Simulation summary

According to DFT-r2SCAN, Ni₄GeSi₃ in Pm has a mean density of states in a window of roughly ±0.2 eV centred on EF of 0.283 states/eV per atom.
At the DFT-r2SCAN level, InBBi₂ in R3m (at the lattice parameters of InBSb₂) shows a mean density of states in a window of roughly ±0.2 eV centred on EF of 0.206 states/eV per atom and a Fermi-surface average of vF of 5.156 10⁵ m/s.
At the DFT-PBEsol level, Cu₂Mn₂AsBi in P4mm shows a mean density of states in a window of roughly ±0.2 eV centred on EF of 0.575 states/eV per atom, an electron spin polarization in an energy window around EF of -36.45 % and a largest local spin magnetic moment μ_spin of 3.690 μB.
According to DFT-PBE, Al₆SiGe in P6̄m2 (uniaxial strain ε = -1.5% along [11̄00]) (remark: doubtful: the k-mesh, or the interpolation on it, may be too coarse) has a mean density of states in a window of roughly ±0.2 eV centred on EF of 0.459 states/eV per atom.
According to DFT-r2SCAN, TaMnPtAl in F4̄3m has a mean density of states in a window of roughly ±0.2 eV centred on EF of 0.578 states/eV per atom, a Fermi-surface average of vF of 2.648 10⁵ m/s, an electron spin polarization in an energy window around EF of 67.41 % and a largest local spin magnetic moment μ_spin of 0.956 μB.
At the DFT-PBE level, lanthanum monoxide (LaO) in Fm3̄m shows a mean density of states in a window of roughly ±0.2 eV centred on EF of 0.503 states/eV per atom and a Fermi-surface average of vF of 6.954 10⁵ m/s.
According to DFT-r2SCAN, Pd₃CuSn₄ in P3̄m1 (at the lattice parameters of Au₃CuSn₄) has a mean density of states in a window of roughly ±0.2 eV centred on EF of 0.505 states/eV per atom.
According to LDA (VWN), Ti2InC in P63/mmc has a mean density of states in a window of roughly ±0.2 eV centred on EF of 0.311 states/eV per atom.
At the DFT-PBEsol level, NbVW₂ in P2/m shows a mean density of states in a window of roughly ±0.2 eV centred on EF of 0.811 states/eV per atom and a Fermi-surface average of vF of 4.784 10⁵ m/s.
At the DFT-PBE level, Co₄Al₃Si in R3 (+0.8% equibiaxial strain in (0001)) shows a mean density of states in a window of roughly ±0.2 eV centred on EF of 0.768 states/eV per atom, an electron spin polarization in an energy window around EF of -1.40 %, a largest local spin magnetic moment μ_spin of 0.473 μB, an E_strain of 1.374 meV per atom and an average of the two in-plane principal stresses (tension taken as positive) of 2.533 GPa.
At the LAK level, CaNi₂Ge₂ in I4/mmm shows a mean density of states in a window of roughly ±0.2 eV centred on EF of 0.590 states/eV per atom.
At the LDA (VWN) level, B2 LuIr (remark: doubtful: the k-mesh, or the interpolation on it, may be too coarse) shows a mean density of states in a window of roughly ±0.2 eV centred on EF of 0.210 states/eV per atom and a Fermi-surface average of vF of 2.287 10⁵ m/s.